Simulation summary

When Si-doped InP (F-43m, 6.1×10²⁰ cm⁻³, 3.12% of P sites substituted) (periodic array of neutral dopants, at the undoped r2SCAN+rVV10 lattice, no spin-orbit coupling) is calculated with r²SCAN (remark: the same calculation in HSE06 missed its lab check), the Burstein–Moss shift of the undoped host at the same hole concentration in the rigid-band approximation is 0.324 eV, the optical effective mass of the undoped host at the same hole concentration in the rigid-band approximation is 0.512 m_0 and the unscreened ħω_p (undoped host, rigid bands, same hole concentration) is 1.28 eV.
We ran transition-state theory on ωB97M-V//r2SCAN+rVV10 on (dimethylamino)trimethylsilane adsorbed on surface-hydroxylated (-111)-oriented monoclinic HfO<sub>2</sub> carrying 2.3 terminally bound and 2.3 bridged OH per nm² (1.31 nm² cell, gas at 10 Pa) (remark: not checked against measurements) and found that its log10 of the equilibrium site occupancy (fraction of sites) by the intact molecule at 250 °C, neglecting reactions is -4.1.
When Si vacancy in CaSi (Cmcm) is calculated with r²SCAN (remark: this method missed its lab check on diffusion in compounds; uses lower magnetic states in which it wasn't relaxed), the effective defect formation energy in the stoichiometric compound at 300 °C is 1.41 eV.
We ran r²SCAN on crystalline GaAs (F-43m) containing 6.25 Si_Ga impurities per hundred Ga sites (1.4×10²¹ cm⁻³) (periodic array of neutral dopants, at the undoped r2SCAN lattice, no spin-orbit coupling) (remark: not checked against measurements; the sampled k-points may miss some valleys) and found that its Fermi energy E<sub>F</sub> above the conduction-band minimum (CBM) is 0.859 eV.
When the reaction [HfF<sub>5</sub>(OH)]²⁻ + HF ⇌ [HfF<sub>6</sub>]²⁻ + H<sub>2</sub>O in aqueous solution is calculated with DLPNO-CCSD(T)/CBS//B3LYP-D4 plus ωB97M-V/SMD solvation with no outer waters (remark: not checked against measurements, and ωB97M-V/SMD's mean absolute error on binding constants is 8.1 log units), the log K<sub>eq</sub> at 25 °C is 11.6.
We ran r²SCAN on interstitial W diffusion in ZrB<sub>2</sub> (P6/mmm) (remark: not checked against measurements) and found that its E<sub>int</sub> − E<sub>min</sub>, with E<sub>int</sub> for the true interstitial and E<sub>min</sub> for the lowest-energy form, on a host site is 0.25 eV.
We ran r2SCAN+rVV10 on a near-interface dangling-bond defect on a Si atom bonded to three O atoms, in SiO<sub>2</sub> on the polar (0001)/(000-1) surfaces of 4H-SiC (4.6 Å into the amorphous SiO2 from interface 1, the Si face, (0001), of 4H-SiC against SiO2, total charge 0, reaction: Si• + HCl → Si-Cl + H) (remark: one path at one site in one model; not checked against measurements) and found that its initial-state energy on the reaction path, measured from the bare neutral dangling bond and isolated HCl is -0.33 eV, its E<sub>TS</sub> − E(DB⁰) − E(HCl, gas) is 0.07 eV, its energy of the reaction-path end point relative to the neutral dangling bond and HCl at infinite separation is -0.53 eV and its energy of the separated products relative to the separated reactants is -0.40 eV.
We ran r2SCAN+rVV10 on the reaction P=O + H2O → P(OH)-OH of one molecule with one P=O bond in borophosphosilicate glass with three B and two P to 14 Si (modelled as Si28B6P4O75) (at one 1.45 Å bond picked for a low transition state, with the attacked P bonded to 4 O, and the double bond's O to 1 P, with the molecule beside it, before it reacts) (remark: the glass is a bond-switching model; other bonds change too) and found that its distance from the attacked P to the double bond's O is 1.47 Å, its P–O_mol distance at the attacked P is 3.02 Å, its separation between the incoming molecule's O and the transferred H is 1.02 Å and its distance from the double bond's O to the transferred H is 1.50 Å.
We ran r2SCAN with HSE06 band edges on interstitial Al in diamond-cubic Ge (Fd-3m) (with the pure elements as reservoirs) (remark: an unsure finite-size correction; a lower state may be missing; not checked against measurements) and found that its midgap formation energy is 3.09 eV and its lowest-formation-energy charge state at midgap is 1 e.
We ran r²SCAN on an In atom (bonded to 5 O at 2.07 to 2.23 Å) (the higher in coupling of 2 such) in a-In–Ga–Zn–O with cation ratio In:Ga:Zn = 3:1:2 (defect-free, quenched sample 2) (remark: such values missed their lab check, which had only other elements; a learned potential made the glass) and found that its ¹¹⁵In NQCC (C_Q) is 327 MHz and its electric-field-gradient (EFG) asymmetry η is 0.46.
We ran transition-state theory on r2SCAN+rVV10 on HfCl4 adsorbed on a full inhibitor layer of isopropanol (bound by iPrOH → C3H7O* + ½ H2; 3.8 per nm²), less one molecule per cell, on bare Ru(0001) (1.57 nm² cell) (remark: not checked against measurements; the inhibitors move aside, over an unknown barrier; with estimated vibrations) and found that its Arrhenius desorption activation energy of the intact molecule at 250 °C is 3.31 eV, its log10 A (s⁻¹), molecular desorption, 250 °C is 17.0, its log10 k<sub>des</sub> (k<sub>des</sub> in s⁻¹) for desorption of the intact molecule at 150 °C is -22.5, its log10 k<sub>des</sub> (k<sub>des</sub> in s⁻¹) for desorption of the intact molecule at 250 °C is -14.9 and its log10 k<sub>des</sub> (k<sub>des</sub> in s⁻¹) for desorption of the intact molecule at 350 °C is -9.8.
We ran r2SCAN+rVV10 on the band of the antisymmetric Si-O stretch of O bonded to two Si (the 3rd highest in wavenumber of 3 such; one mode per cell) on amorphous SiO2 with 2.1 OSiMe3 and 2.1 OH per nm² (1.5 nm² cell) (remark: one small patch, and a learned potential made the glass) and found that its average length of the stretching bonds is 1.633 Å, its longitudinal interatomic force constant (Cartesian IFC) of the bond is 24.2 eV/Å² and its share of the assigned vibration in the band is 75 %.
When the gas-phase DEA reaction CuCl(C<sub>2</sub>H<sub>4</sub>) + e⁻ → Cu(C<sub>2</sub>H<sub>4</sub>) + Cl⁻ is calculated with B2GP-PLYP-D3(BJ)//ωB97X-D3(BJ) (remark: not checked against measurements), the thermochemical onset at 0 K is 1.68 eV.
When an isolated pair of neutral Sr and W atoms (lowest electronic state found, relative to the separate atoms) is calculated with scalar-relativistic Hartree-Fock (remark: not checked against measurements; lacks spin-orbit coupling, which matters here), the interaction energy at a separation of 1.1 Å is 151.9 eV, the interaction energy at a separation of 1.2 Å is 100.3 eV, the interaction energy at a separation of 1.3 Å is 67.62 eV, the interaction energy at a separation of 1.4 Å is 46.02 eV, the interaction energy at a separation of 1.5 Å is 31.47 eV and the interaction energy at a separation of 1.6 Å is 21.87 eV.
We ran rev-vdW-DF2//r2SCAN+rVV10 on the reaction O-AlMe2* + O3 → O-AlMe(OOOMe)* (oxidant's insertion; following O-H* + AlMe3 → O-AlMe2* + CH4; the grafted Al is bonded to one O and one OH of the surface) on hydroxylated α-Al<sub>2</sub>O<sub>3</sub>(0001) surface (15.3 bridging OH nm⁻²) (1.37 nm² cell) (remark: not checked against measurements) and found that its product energy referenced to the separated reactants is -3.25 eV and its reaction energy relative to the separated reactants, product at the best site found is -3.54 eV.
We ran r²SCAN on an In atom (bonded to 6 O at 2.07 to 2.33 Å) in a-In–Ga–Zn–O with cation ratio In:Ga:Zn = 2:1:1 (defect-free, quenched sample 2) (remark: such values missed their lab check, which had only other elements; a learned potential made the glass) and found that its ¹¹⁵In NQCC (C_Q) is 200 MHz and its electric-field-gradient (EFG) asymmetry η is 0.63.
We ran HSE on an N atom (bonded to 3 Si at 1.71 to 1.78 Å; 3.4 Å from the defect's centre; 3.7 Å into the amorphous Si3N4 from the interface) at an N vacancy (charge -3; 5.8 Å into the amorphous Si3N4 from the interface) in a stack of SiO<sub>2</sub>/Si<sub>3</sub>N<sub>4</sub> interface (remark: one small model of the interface; atoms move off their sites) and found that its ground-state intrinsic atomic orbital charge q<sub>IAO</sub> of N is -1.13 e.
We ran GGA-PBEsol on the band of the Si-H stretch of SiH bonded to Ge and two Si (one mode per cell) at the reacting site after the step H* + H* → H2(g) (with one atom from each of two neighbouring top atoms that aren't dimerised (SiH-H and GeH-H); each site atom also has an outer H) on H-capped (001) face of silicon with 2×1 periodicity (2.4 nm² cell) (remark: not checked against measurements; the product may have lower forms) and found that its IR intensity per cell from the dynamic dipole normal to the surface is 14 km/mol.
When the vapor-phase elimination of atomic Br from BeBr<sub>2</sub> to give BeBr is calculated with ωB97M-V//ωB97X-D3(BJ) (remark: not checked against measurements), the ΔE<sub>diss</sub>(0 K) is 4.86 eV.
We ran non-spin-polarized r2SCAN+rVV10//rev-vdW-DF2 on CH<sub>3</sub>C dissociation into CH<sub>2</sub>C and H on ZrSi<sub>2</sub>(021) (remark: the same calculation in rev-vdW-DF2 missed its lab check; these minima needn't be the lowest) and found that its ΔE‡_fwd relative to the local minimum adjoining the TS on the reactant side is 0.234 eV and its reverse activation barrier from the local minimum immediately after the transition state is 0.324 eV.
We ran HSE06 on r2SCAN geometries on a Ga atom (bonded to 4 O; 3.58 Å from the defect) at an O vacancy (charge +2; the missing O was bonded to 1 In, 1 Ga and 2 Zn; nearest metals Zn at 2.1 Å, In at 2.2 Å, Zn at 2.3 Å, Ga at 2.6 Å and Ga at 3.6 Å) in a-InGaZnO<sub>4</sub> (cooling rate 3 K/ps) (remark: such values missed their lab check; a learned potential made the glass; includes a lasting rearrangement of the glass) and found that its ⁷¹Ga quadrupolar coupling constant C_Q is -6.7 MHz.
When an O atom (bonded to Al and 2 Ru of the surface; one of 3 alike) of reacted O3 (split into 3 × O (on Al and Ru)) on bare RuAl(110) (coverage 1.00 per nm²) is calculated with RPBE ΔSCF on r2SCAN+rVV10 geometries (remark: its lab check passed, but had no case like this; other products may be lower), the O 1s binding energy (referenced to the Fermi level, calibrated to one measured line) is 529.78 eV.
When S on N's site next to interstitial H in wurtzite GaN (P63mc) (charge 0, atom: S with 4 Ga at 2.24 to 2.35 Å, part of the defect) is calculated with r²SCAN, the S Bader charge q (ground state) is -1.02 e.
We ran ωB97M-V/C-PCM//B3LYP-D4 on the aqueous oxidation of the Si-Si bond of Si(OSiH3)3-SiH3 (a cluster model of silicon under its native oxide) by HO2⁻ (3 further explicit waters, etchant at 1 mol/L, multistep oxidation) (remark: this method missed its lab check; rough, as its top isn't a saddle) and found that its ΔG‡(25 °C, largest rise from reactants or any earlier minimum) is 37.6 kJ mol⁻¹ and its common logarithm of the transition-state theory (TST) rate per bond per second in 1 molar etchant at 25 °C is 6.2.
We ran RPBE//rev-vdW-DF2 on the Cl-transfer step from adsorbed Al(CH<sub>3</sub>)Cl<sub>2</sub> to the Rh(211) surface, Al(CH<sub>3</sub>)Cl<sub>2</sub>* → Al(CH<sub>3</sub>)Cl* + Cl* and found that its activation barrier relative to the adsorbed reactant is 0.05 eV and its apparent activation barrier, referenced to the gas-phase reactant is -1.30 eV.
We ran r²SCAN on silicon-on-molybdenum-site plus molybdenum monovacancy pair in Mo<sub>5</sub>Si<sub>3</sub> (I4/mcm) (remark: not checked against measurements) and found that its ΔV<sub>m</sub> (c axis) is 0.6 Å^3, its Vineyard attempt frequency along c is 14 THz and its absolute value of the imaginary vibrational frequency at the transition state for the jump along the c axis is 2.6 THz.
When a Fe-on-In substitution in bixbyite In<sub>2</sub>O<sub>3</sub> (Ia-3) (in its lowest form at each charge) is calculated with HSE (remark: the supercell may bias an open shell's anisotropy; its two charges lie on unlike sites or axes; not checked against measurements), the ε(+2/+1) − E<sub>VBM</sub> at ΔV/V = -1.5% (hydrostatic) is 0.387 eV, the ε(+2/+1) − E<sub>VBM</sub> at ΔV/V = +1.5% (hydrostatic) is 0.358 eV, the (+2/+1) transition level above the valence band maximum under -2% biaxial (001) in-plane strain, for the lowest-energy orientation is 0.346 eV, the (+2/+1) transition level above the valence band maximum under +2% biaxial (001) in-plane strain, for the lowest-energy orientation is 0.306 eV, the defect level E(+2/+1) − E<sub>v</sub> in the most stable orientation, uniaxially stressed along [110] to -1% strain is 0.345 eV and the defect level E(+2/+1) − E<sub>v</sub> in the most stable orientation, uniaxially stressed along [110] to +1% strain is 0.342 eV.
We ran HSE on a complex of an interstitial O atom and an interstitial H atom in beta-Si<sub>3</sub>N<sub>4</sub> (P6<sub>3</sub>/m) (charge 0, spin 1/2, about C1 symmetry, nucleus: Si with 4 N at 1.72 to 1.76 Å, 2.82 Å from the atom with the most spin) (remark: this charge is never the stable one) and found that its spin-up minus spin-down electron count in the atom's Voronoi cell is 0.000 electrons, its s-orbital spin population in the atom's PAW sphere is -0.001 electrons, its l = 1 component of the spin population in the atom's PAW sphere is -0.002 electrons and its atomic d spin population ρ<sub>d</sub> (PAW sphere) is 0.002 electrons.
When gaseous AlMe(NCO) (name: (isocyanato)(methyl)aluminium) is calculated with ωB97X-D3(BJ), the zero-point vibrational energy is 1.331 eV, the lowest harmonic vibrational frequency is 64 cm^-1 and the highest harmonic frequency is 3160 cm^-1.
When the reaction Si2H6* → SiH3SiH2* + H* on Ni/Si-terminated NiSi(111) precovered with 2.6 Si per nm² (1.16 nm² cell) is calculated with RPBE//rev-vdW-DF2 (remark: it binds differently on the clean surface; the clean surface's value is doubtful), the ΔE<sub>TS</sub> relative to the clean surface (gas-phase reference for both) is 0.45 eV.
We ran LAK on r2SCAN geometries on β-Ga2O3 (C2/m) with W on 8.33% of the Ga sites (3.2×10²¹ cm⁻³) (periodic array of neutral dopants, site beside 6 O, at the undoped r2SCAN lattice, site symmetry m, no spin-orbit coupling) (remark: not checked against measurements) and found that its mean energy of the minority-spin W d level in the conduction band (above the valence band edge) is 6.66 eV, its bottom of the minority-spin W d level in the conduction band (above the valence band edge) is 6.15 eV, its top of the minority-spin W d level in the conduction band (above the valence band edge) is 7.27 eV, its occupancy of the minority-spin W d resonance in the conduction band is 0.0 % and its share on W of the minority-spin W d level in the conduction band is 59 %.
We ran GGA-PBEsol on charge-compensated La/Y co-doped polar orthorhombic HfO<sub>2</sub> (Pca2_1) with La on 6.25% and Y on 6.25% of cation sites and vacancies on 3.12% of O sites (stress-free, one quasi-random Hf28La2Y2O62 cell, single domain, axis 1 the long one and 3 along the polarization as counted from fluorite) (remark: not checked against measurements) and found that its piezoelectric coefficient d<sub>33</sub> is -1.7 pm/V, its piezoelectric coefficient d<sub>31</sub> is 2.1 pm/V, its piezoelectric coefficient d<sub>32</sub> is -3.1 pm/V, its piezoelectric coefficient d<sub>15</sub> is 1.0 pm/V, its piezoelectric coefficient d<sub>24</sub> is 14.7 pm/V and its d<sub>33</sub>,f of a substrate-clamped film along the c axis is -2.17 pm/V.